First-principles data

the product complex for the gas-phase abstraction reaction MoF$_{5}$ + SiCl$_{3}$ → MoF$_{4}$ + SiCl$_{3}$F (triplet) was studied in ωB97X-D3(BJ), where its interatomic distance R(Mo-F) for the bond cleaved during the reaction equals 2.35 Å, its Mayer bond order of the Mo–F bond broken in the reaction equals 0.14, its d(Si–F) for the bond formed by the reaction equals 1.62 Å and its Mayer bond index of the Si-F bond that the reaction creates equals 0.95.

the TS of the gas-phase protonolysis MoOF4 + (CH3)2NNH2 → MoO(CH3N(CH3)NH)F3 + HF (singlet path) was studied in ωB97X-D3(BJ), where its bond-breaking Mo···F distance equals 2.27 Å, its breaking-bond Mo-F MBO equals 0.36, its bond-breaking H···N distance equals 1.24 Å, its breaking-bond H-N MBO equals 0.47, its length of the developing molybdenum–nitrogen bond equals 2.11 Å and its forming-bond Mo-N Mayer BO equals 1.18.